DFT results

formula, symmetry, system, method, result
MgZr2Co2Si3, Cmcm, -, r2SCAN, energy of formation -0.66 eV per atom
Mn3P4, C2/m, "double counting: fixed, kelvin: 600", "PBEsol+DMFT at 600 K with a fixed double counting, paramagnetic", paramagnet's gap by DMFT 0.0 eV; paramagnet's largest lasting local moment along one axis by DMFT 1.6 μB; largest instantaneous local moment along one axis by DMFT 2.35 μB
Co3FeSe8, P2/m, -, r2SCAN+rVV10, largest atomic moment 1.16 μB; magnetisation 0.17 T; size of the spin polarisation at Fermi level 100 %; lead of parallel spins over the best other order 43 meV per magnetic atom
Au3Mo2F20, P4/m, -, r2SCAN+U, energy of formation -1.85 eV per atom